DFT results

monoclinic Rh3Pt7 (C2/m), (100) facet, 13.7 Å thick film by GGA-PBEsol → N(E) within ~0.2 eV of EF 1.867 states/eV per atom
VW, (001) film, about 9 Å thick ({110} on the underlying cubic axes), with Ti for the outermost V by WC → N(E) within ~0.2 eV of EF 1.048 states/eV per atom
trigonal PtAg2 (P-3m1), (10-11) facet, 4.6 Å thick film by HSE → N(E) within ~0.2 eV of EF 0.351 states/eV per atom
BaGa2Si2 (Cmcm), (110) surface, 11.9 Å film by rev-vdW-DF2 (remark: doubtful) → N(E) within ~0.2 eV of EF 0.307 states/eV per atom
monoclinic MnCoPt2Ni2 (P2/m), (001) facet, 12.7 Å thick film by HSE → N(E) within ~0.2 eV of EF 0.221 states/eV per atom, spin polarization near the Fermi level -15.79 %, largest atomic spin magnetic moment 4.007 μB
rhombohedral RuCo2PtAl4 (R-3m), (11-20) facet, 6.2 Å thick film by HSE → N(E) within ~0.2 eV of EF 0.378 states/eV per atom
trigonal ordered HfSb0.5As0.25P0.25 (P-3m1), (11-20) facet, 9.5 Å thick film by HISS → N(E) within ~0.2 eV of EF 0.236 states/eV per atom
MgLaCu2 (P63/mmc), (10-10) surface, 4.0 Å film by r2SCAN+SOC (remark: doubtful) → N(E) within ~0.2 eV of EF 0.930 states/eV per atom
RuIr5Ga4 (P4/mmm) by vdW-DF-cx → N(E) within ~0.2 eV of EF 0.505 states/eV per atom
AlB2-type ScB2, (10-11) facet, 12.8 Å thick film by GGA-PBEsol → N(E) within ~0.2 eV of EF 0.295 states/eV per atom
orthorhombic Zr2Co2Sn (Cmmm) by v2-sregTM → N(E) within ~0.2 eV of EF 0.794 states/eV per atom
trigonal Pd7Ag2 (P-31m), (11-20) facet, 9.6 Å thick film by GGA-PBEsol (remark: doubtful) → N(E) within ~0.2 eV of EF 1.420 states/eV per atom
Sc4AsSe4 (I4/m) by r²SCAN → N(E) within ~0.2 eV of EF 0.316 states/eV per atom
rock-salt ThC (Fm-3m), (001) surface, 7.9 Å film by rev-vdW-DF2 → N(E) within ~0.2 eV of EF 0.396 states/eV per atom
tetragonal SrMg2Zn2 (I4/mmm), (100) facet, 6.6 Å thick film by HSE → N(E) within ~0.2 eV of EF 0.536 states/eV per atom
hexagonal Sr2CaAg6 (P6/mmm) by AM05 → N(E) within ~0.2 eV of EF 0.354 states/eV per atom
cubic TaTcIrAl (F-43m) by rev-vdW-DF2 → N(E) within ~0.2 eV of EF 0.047 states/eV per atom
orthorhombic GeSeTe (Pmm2) by HSE06+D3(BJ) → N(E) within ~0.2 eV of EF 0.200 states/eV per atom, average Fermi velocity 5.215 10⁵ m/s
Sc2Pd3Sn2 (R3m), (11-20) surface, 6.8 Å film by HISS → N(E) within ~0.2 eV of EF 0.383 states/eV per atom
CrB-type SrGe (Cmcm), (001) facet, 18.6 Å thick film by r2SCAN+SOC → N(E) within ~0.2 eV of EF 0.190 states/eV per atom
PtCu6 (R-3m), (10-11) surface, 10.4 Å film by MS-PBEl → N(E) within ~0.2 eV of EF 0.343 states/eV per atom
tetragonal VW2 (I4/mmm), (001) facet, 13.9 Å thick film by r2SCAN+rVV10+SOC → N(E) within ~0.2 eV of EF 0.879 states/eV per atom
rhombohedral CoNiSn4 (R-3m), (11-20) facet, 4.3 Å thick film by r2SCAN+rVV10 → N(E) within ~0.2 eV of EF 0.624 states/eV per atom
tetragonal ScTi2Ga4 (I4/mmm), (101) facet, 8.3 Å thick film by HSE → N(E) within ~0.2 eV of EF 0.639 states/eV per atom
orthorhombic IrB2 (Pmmn) by rVV10 → N(E) within ~0.2 eV of EF 0.270 states/eV per atom
monoclinic Pt7Ag4 (C2/m), (100) facet, 8.9 Å thick film by HSE → N(E) within ~0.2 eV of EF 0.625 states/eV per atom
SbP (P-1), sheet, 1 layer by HISS+SOC → N(E) within ~0.2 eV of EF 0.099 states/eV per atom
orthorhombic ScTi3 (Cmcm), (001) facet, 9.3 Å thick film by r2SCAN+rVV10 → N(E) within ~0.2 eV of EF 1.429 states/eV per atom
Co2Pt2NiAl, thin (010)-oriented layer, film thickness ~7 Å, plane indexed on the ordered lattice, Fe replacing the outermost Al atoms by r²SCAN → N(E) within ~0.2 eV of EF 0.724 states/eV per atom, spin polarization near the Fermi level -56.88 %, largest atomic spin magnetic moment 3.282 μB
MgNi4Ga3 (R-3m), (10-10) surface, 5.9 Å film by HSE → N(E) within ~0.2 eV of EF 0.374 states/eV per atom
Mg3Ir2Ag, thin (110)-oriented layer, thickness: approx. 11 Å, indexing: ordered cell by WC → N(E) within ~0.2 eV of EF 0.471 states/eV per atom
Zr3TaSe8 (C2/m), sheet, 2 layers by HSE06+D3(BJ) → N(E) within ~0.2 eV of EF 0.248 states/eV per atom